Calculated properties

compound	space group	case	functional	remark	result
NbMo<sub>5</sub>	No. 65	-	PBEsol	-	longest Mo bond length in the first coordination shell 3.203 Å
NbMo<sub>2</sub>WSe<sub>8</sub>	No. 25	under biaxial strain of -1.5% in the (010) plane	r2SCAN+D3(BJ)	-	longest Mo bond length in the first coordination shell 2.528 Å; ε<sub>zz</sub> (z normal to the (010) plane) 0.677 %
Na<sub>2</sub>VMoO<sub>4</sub>	No. 12	under biaxial strain of +3% in the (010) plane	PBEsol	doubtful	longest Mo bond length in the first coordination shell 2.116 Å; ε<sub>zz</sub> (z normal to the (010) plane) -1.440 %
MoFeB<sub>2</sub>	No. 26	under biaxial strain of -2% in the (100) plane	PBEsol	-	longest Mo bond length in the first coordination shell 2.287 Å; ε<sub>zz</sub> (z normal to the (100) plane) 1.609 %
Ta<sub>2</sub>WMo<sub>2</sub>	No. 69	-	PBEsol	-	longest Mo bond length in the first coordination shell 3.202 Å
WMo2Ni2	C2/m	-1% uniaxial strain along [100]	PBE	-	longest Mo bond length in the first coordination shell 3.078 Å; mean lateral strain ε<sub>lat</sub> 0.305 %
B19 MoIr	Pmma	-1% uniaxial strain along [010]	r2SCAN	-	longest Mo bond length in the first coordination shell 2.796 Å; mean lateral strain ε<sub>lat</sub> 0.207 %
Mo3ReS8	Pmm2	-	r2SCAN+D3(BJ)	-	longest Mo bond length in the first coordination shell 2.441 Å
ordered W<sub>0.25</sub>Mo<sub>0.75</sub>Te<sub>2</sub>	No. 25	under biaxial strain of +0.8% in the (010) plane	rev-vdW-DF2	-	longest Mo bond length in the first coordination shell 2.739 Å; ε<sub>zz</sub> (z normal to the (010) plane) -0.411 %
ordered W<sub>0.4</sub>Mo<sub>0.6</sub>	No. 12	uniaxial strain ε = +2% along [001]	r2SCAN	-	longest Mo bond length in the first coordination shell 2.796 Å; mean lateral strain ε<sub>lat</sub> -0.618 %
MoO2Br2	-	sheet	PBE	doubtful	longest Mo bond length in the first coordination shell 1.754 Å
ordered W<sub>0.5</sub>Mo<sub>0.5</sub>N	No. 25	under biaxial strain of +2% in the (010) plane	PBE	-	longest Mo bond length in the first coordination shell 2.256 Å; ε<sub>zz</sub> (z normal to the (010) plane) -1.260 %
TiTa3Mo4	Cmm2	+1% biaxial strain in the (010) plane	r2SCAN	-	longest Mo bond length in the first coordination shell 3.239 Å; ε<sub>zz</sub> (z normal to the (010) plane) -1.264 %
ordered W<sub>0.5</sub>Mo<sub>0.5</sub>O<sub>3</sub>	No. 25	under biaxial strain of +0.5% in the (010) plane	PBE	-	longest Mo bond length in the first coordination shell 1.922 Å; ε<sub>zz</sub> (z normal to the (010) plane) -0.176 %
MoO<sub>3</sub>	No. 63	uniaxial strain ε = +2.4% along [001]	rev-vdW-DF2	-	longest Mo bond length in the first coordination shell 1.679 Å; mean lateral strain ε<sub>lat</sub> -1.131 %
ordered W<sub>0.5</sub>Mo<sub>0.5</sub>Se<sub>0.25</sub>Te<sub>1.75</sub>	No. 6	uniaxial strain ε = -1.5% along [010]	rev-vdW-DF2	-	longest Mo bond length in the first coordination shell 2.749 Å; mean lateral strain ε<sub>lat</sub> 0.287 %
ordered W<sub>0.25</sub>Mo<sub>0.75</sub>S<sub>1.5</sub>Se<sub>0.5</sub>	No. 8	external pressure of 3 GPa	r2SCAN+D3(BJ)	-	longest Mo bond length in the first coordination shell 2.511 Å; relative volume variation -5.028 %
W2MoO9	Cmmm	+0.8% uniaxial strain along [001]	PBE	-	longest Mo bond length in the first coordination shell 1.930 Å; mean lateral strain ε<sub>lat</sub> -0.057 %
ordered W<sub>0.5</sub>Mo<sub>0.5</sub>	No. 65	under biaxial strain of -3.6% in the (001) plane	PBE	-	longest Mo bond length in the first coordination shell 2.773 Å; ε<sub>zz</sub> (z normal to the (001) plane) 3.318 %
NbW<sub>2</sub>Mo	No. 10	under biaxial strain of +2% in the (001) plane	r2SCAN	-	longest Mo bond length in the first coordination shell 2.819 Å; ε<sub>zz</sub> (z normal to the (001) plane) -1.704 %
HfMo2N3	C2/m	+2.4% biaxial strain in the (010) plane	PBEsol	-	longest Mo bond length in the first coordination shell 2.268 Å; ε<sub>zz</sub> (z normal to the (010) plane) -1.728 %
Mo2ReS6	Cm	-1.5% biaxial strain in the (001) plane	PBE+D3(BJ)	-	longest Mo bond length in the first coordination shell 2.413 Å; ε<sub>zz</sub> (z normal to the (001) plane) 1.127 %
W2MoSi6	C222	-0.75% uniaxial strain along [100]	PBEsol	-	longest Mo bond length in the first coordination shell 2.677 Å; mean lateral strain ε<sub>lat</sub> 0.145 %
Ti<sub>2</sub>TaMo<sub>3</sub>	No. 65	-	PBEsol	-	longest Mo bond length in the first coordination shell 3.196 Å